5-layer WSe2 (stacking AbA, CaC, AbA, BcB, CbC), stacking order: bottom → top, anions: uppercase by rev-vdW-DF2 (remark: not checked against measurements; sensitive to the choice of valence shells) => interlayer binding energy E_b per interface 22.63 meV/Å²
stack of MoSe2, MoSe2 and WSe2 (bottom to top) in AbA BcB AbA stacking, atomic planes listed from the bottom, A/B/C for anions, layers strained to share one in-plane unit cell by rev-vdW-DF2 (remark: not checked against measurements; sensitive to the choice of valence shells) => interlayer binding energy E_b per interface 22.59 meV/Å²